When an Ag interstitial (Ag_{i}) in alpha-tin monoxide is calculated with DD-RSH-CAM (remark: a lower state may be missing; this method missed its lab check), the highest stable defect charge state is 1 e and the lowest stable charge state is 0.00 e. When gaseous GaHEt2 (name: diethylhydridogallium) is calculated with CCSD(T)//ωB97X-D3(BJ) (remark: not checked against measurements; the ion is at best metastable), the adiabatic EA is 0.06 eV and the vertical detachment energy of the anion is 0.76 eV. We ran LAK + defect scattering theory on a C interstitial (C_{i}) in rhodium silicide [P2_13, #198] (remark: not checked against measurements; only the initial slope, as a whole at.% may add far less; may not be converged with the cell's size) and found that its Δρ0/c in the dilute limit is 245 μΩ cm per at.%. When calcium-doped HfO2 in the polar Pca2_1 phase, Ca on 9.38% of cation sites with compensating V_O on 4.69% of O sites (relaxed lattice parameters and positions (zero stress), one Hf29Ca3O61 SQS, no configurational averaging) is calculated with r²SCAN+rVV10 (remark: the polar phase is strongly distorted; a more distorted form of the stress-free polar phase is lower), the average volume per cation is 33.51 Å³ and the average anion off-centering along the polar direction, relative to the fluorite sites is 0.186 Å. We ran ωB97M-V//ωB97X-D3(BJ) on the gas-phase ion-pair formation e⁻ + BMe2(OtBu) → BMe(OtBu)⁺ + CH3⁻ + e⁻ (remark: not checked against measurements) and found that its thermodynamic energy threshold E_thr at 0 K is 9.38 eV. We ran PBEsol on the band of the umbrella of CH3 bonded to Si (3 modes per cell) at the reacting site after the step O-H* + SiMe3(NMe2) → O-SiMe3* + HNMe2 on hydroxylated monoclinic HfO2(-111), with 2.3 terminal OH and 2.3 bridging OH per nm² (1.3 nm² cell) (remark: not checked against measurements; the product may have lower forms; rough, from few k-points) and found that its IIR per cell (in-plane, x + y) is 110 km/mol. We ran r²SCAN+rVV10 on Sr-doped, O-deficient tetragonal HfO2 (P42/nmc) with Sr on 3.12% of cation sites and compensating vacancies on 1.56% of O sites (Hf31SrO63 SQS supercell, one configuration, matched to the polar phase's (111) plane at +1% biaxial strain, own lowest-energy orientation) (remark: not checked against measurements; the tetragonal cell is distorted, and is tetragonal only on average) and found that its mean electronic dielectric constant is 4.67. We ran HSE06 on Na at the Al position (NaAl) in sapphire (aluminum oxide) (lowest formation energy configuration for each q) (remark: the supercell may bias an open shell's anisotropy; not checked against measurements) and found that its biaxial strain coefficient of the formation energy, (001) plane, tensile strain positive, charge state q = 0 is -213 meV/%, its dE_f/dε for uniaxial stress ∥ [100] (ε > 0 in tension, q = 0, min. over orientations) is -93 meV/% and its strain sensitivity of the defect formation energy under [100] uniaxial tensile stress, signed maximum over orientations (q = 0) is -45 meV/%. We ran HSE06-D3(BJ)//r²SCAN+rVV10 on (dimethylamino)trimethylsilane adsorbed on OH-terminated amorphous SiO2 (4.1 OH nm⁻²) (surface cell area 1.45 nm²) (remark: not checked against measurements; one patch of a glass that a learned potential made; the slab has a lower form) and found that its molecular ΔE_ads (negative for binding) is -1.18 eV. We ran HSE06-D3(BJ) on the band of the symmetric N-H stretch of weakly hydrogen-bonded NH2 bonded to Al (6 modes per cell) at the reacting site before the step N-H* + HfCl4 → N-HfCl3* + HCl on AlN(10-10) passivated with one NH2 group on every outermost Al and one H atom on every outermost N (0.9 nm² surface cell) (remark: not checked against measurements) and found that its IR band intensity per simulation cell (electric field along the surface normal) is 3.9 km/mol. When an I atom (bonded to C, and to Ru of the surface) of intact adsorbed EtI on O-precovered Ru(0001) (0.25 ML, hcp sites, 2×2) (surface coverage 0.99 nm⁻²) is calculated with r²SCAN on r²SCAN+rVV10 geometries, the Bader effective charge of iodine in the ground state is 0.12 e, the Bader charge of I with the core hole (hole charge included) is 0.33 e and the screening electrons gained by the adsorbate with the core hole (Bader count, which overstates charge transfer) is 0.69. We ran PBEsol on rock salt Al0.67Sc0.33N with P on 8.33% of the anion sites (relaxed lattice parameters and positions (zero stress), one Al32Sc16P4N44 SQS, no configurational averaging) (remark: not checked against measurements) and found that its lattice constant a is 4.311 Å. We ran rev-vdW-DF2 on CH2CHCHCH2O adsorbed on Ir(211) (remark: this method missed its lab check) and found that its formation energy (gas-phase references: CH4, H2O, H2) is 1.99 eV. When an O atom (neighbours Zn at 1.95 Å (which has 4 O), Zn at 1.96 Å (4 O), In at 2.16 Å (6 O), In at 2.51 Å (5 O)) in amorphous mixed oxide of indium, gallium and zinc in the atomic proportions 2:1:2 (defect-free, melt-quenched sample 3, broadened by 1 eV, energy scale aligned to the experimental peak of ZnO) is calculated with r²SCAN with a full core hole (remark: such values missed their lab check; a learned potential made the glass), the oxygen K-edge XAS onset (0.25 Mb cross-section threshold) is 531.38 eV, the centroid energy of the O K-edge absorption spectrum between 528 and 548 eV is 538.58 eV, the position of the 1st of 4 absorption peaks at the O K edge is 533.3 eV, the E_peak (O K-edge XAS, 2nd of 4 peaks) is 536.8 eV, the O K-edge XAS peak energy E_peak (3rd of 4) is 540.0 eV and the O K-edge NEXAFS peak position (4th of 4) is 546.4 eV. When the reaction Al(MeCp)I* → AlI* + (MeCp)* on Al/Sc-terminated Al3Sc(111) is calculated with harmonic transition-state theory on optB88-vdW//rev-vdW-DF2 (remark: the same calculation in rev-vdW-DF2 missed its lab check on barriers; an adsorbate has partly split), the log10 kf(200 °C) in s⁻¹ is 10.0, the log10 kf(300 °C) in s⁻¹ is 10.4 and the log10 kf(400 °C) in s⁻¹ is 10.6. When defect pyrochlore CdTiO3 (stress-free, space group Fd-3m) is calculated with r²SCAN+rVV10 (remark: not checked against measurements; the defect-pyrochlore cell is probably only metastable; the defect-pyrochlore cell's phonons weren't tested), the mean distance between cadmium and its coordinating neighbours is 2.418 Å, the ECN of Cd is 6, the mean distance between titanium and its coordinating neighbours is 1.946 Å and the ECN of Ti is 6. We ran harmonic transition-state theory on RPBE//rev-vdW-DF2 on the surface dissociation step AlHCl* + * → AlH* + Cl* on Al/Ir-terminated IrAl(110) and found that its 300 °C reverse rate constant per site at unit coverages, log10(k/s⁻¹) is 11.7. When a Si dangling bond (backed by two Si and one O) near the interface of HfSiO4 on Si(001) (0.6 Å into the Si from interface 2, the lower (001) face of Si against HfSiO4, total charge 0, reaction: Si-H → bare Si + H in a nearby bond) is calculated with HSE06 (remark: one path at one site in one model; the products have a lower arrangement; this method missed its lab check), the reverse barrier is 0.52 eV and the energy of reaction (final minus initial state) is 2.23 eV. When a 5-layer stack of MoS2 in AbA BcB CaC AbA CaC stacking (sites lettered from the bottom, anions in capitals) is calculated with HSE06 on r²SCAN+rVV10 geometries (remark: not checked against measurements), the conduction band edge at K with respect to the vacuum level above the slab is -4.317 eV, the fraction of the CBM state localized on layer 1 from the bottom is 100 %, the fraction of the CBM state localized on layer 2 from the bottom is 0.00 %, the fraction of the CBM state localized on layer 3 from the bottom is 0.00 %, the fraction of the CBM state localized on layer 4 from the bottom is 0.00 % and the fraction of the CBM state localized on layer 5 from the bottom is 0.00 %. When the gas-phase reaction SbH2(NHMe) → SbH + MeNH2 is calculated with PBE0-D3(BJ) (remark: not checked against measurements), the ΔH_298K for the reaction is 74.8 kJ/mol and the reaction entropy at 298 K and 1 bar is 135 J/(mol K). When SiH3I adsorbed on Si-terminated Mo3Si(110) is calculated with detailed balance with unit sticking on rev-vdW-DF2 (remark: this method missed its lab check on binding energies; some starts fell apart, so it may be short-lived), the log10 k_des(200 °C) in s⁻¹ is -0.9, the log10 k_des(300 °C) in s⁻¹ is 2.2 and the log10 k_des(400 °C) in s⁻¹ is 4.3. When an O vacancy holding one H (charge 0; as H on metal; the missing O was bonded to 2 In and 1 Ga; nearest metals Ga at 1.7 Å, In at 1.9 Å, Ga at 3.3 Å, In at 3.4 Å and Zn at 3.7 Å) in low-density a-InGaZnO4 (ρ = 4.75 g/cm³) is calculated with HSE06 on r²SCAN geometries (remark: not checked against measurements; a learned potential made the glass; this form is never the stable one in HSE06), the In, Ga and H hyperfine-induced ESR width (SD of the full spectrum about its centre) is 689.7 mT, the rms width of the whole ESR spectrum from In, Ga and H hyperfine coupling with the dominant nucleus omitted is 25.6 mT and the participation ratio (PR) of the spin density as a fraction of a roughly 170-atom cell is 0.018. When the surface dissociation step H2O* + * → OH* + H* on Ni/Si-terminated NiSi(111) is calculated with r²SCAN+rVV10//rev-vdW-DF2 (remark: not checked against measurements), the reaction energy with each species adsorbed separately is -1.52 eV. When tetrakis(tert-butoxo)hafnium adsorbed on W(110) (clean surface) (surface cell area 1.48 nm²) is calculated with transition-state theory on rev-vdW-DF2//r²SCAN+rVV10 (remark: this method missed its lab check on desorption), the Arrhenius parameter Ea of molecular desorption at 250 °C is 2.75 eV, the log10(k_des/s⁻¹) for molecular desorption at 150 °C is -8.4, the log10(k_des/s⁻¹) for molecular desorption at 250 °C is -2.1, the log10(k_des/s⁻¹) for molecular desorption at 350 °C is 2.1 and the log10(k_des/s⁻¹) for molecular desorption at 450 °C is 5.1.